DFT results

## thermal ALD of Mo on Mo(110) from MoOCl3, then CH3CH(CH3)OH, doses: 10 Pa for 2 s then 100 Pa for 10 s, with 5 s purges
a mean-field microkinetic model on rev-vdW-DF2 (worse than guessing on published processes) results
remark: this model missed its lab check; saturation is unsure, as dense layers rebuild the surface; no growth of Mo; that may be false, as this functional puts deposition too far uphill
net Mo GPC at 100 °C: 0.00 atoms/nm²
net Mo GPC at 200 °C: 0.0061 atoms/nm²
net Mo GPC at 300 °C: 0.14 atoms/nm²